wurtzite GaN [P6$_{3}$mc, #186], indium-magnesium pair (In$_{\mathrm{Ga}}$–Mg$_{\mathrm{Ga}}$), charge 0, spin 1/2, about C1 symmetry, nucleus: Ga with 4 N at 1.91 to 1.96 Å, 1.91 Å from the atom with the most spin, the 2nd highest in isotropic coupling's size of 3 such / DD-PBE0 on HSE06 geometries (remark: may not be the lowest state of this charge; the cell is far too small for this state; sensitive to the k-mesh; the isotropic part lacks core polarization) / isotropic hyperfine parameter a(⁶⁹Ga): -33.1 MHz / axial hyperfine coupling constant b of ⁶⁹Ga (with A∥ = a + 2b): 1.03 MHz
beta-Ga2O3 [C2/m], Ca on Ga's site next to interstitial H, charge +1, spin 1/2, on the Ga site with 6 O at a mean 2.00 Å, about C1 symmetry, nucleus: Ga with 6 O at 1.94 to 2.07 Å, 4.39 Å from the atom with the most spin / r²SCAN on HSE06 geometries (remark: the isotropic part lacks core polarization; in a test radical the isotropic part was over 25% off the all-electron value) / isotropic hyperfine parameter a(⁶⁹Ga): -15.3 MHz / axial hyperfine coupling constant b of ⁶⁹Ga (with A∥ = a + 2b): 0.87 MHz